Computed values

Q: What does SevenNet-0 (machine-learned potential) give for orthorhombic ZrSnSiGeO8 (Pmmm) (remark: doubtful: the cell and its end members may not have kept one structure)?
A: The E_mix (ref. Sn2SiGeO8 and Zr2SiGeO8, both Pmmm) is -8.350 meV per atom.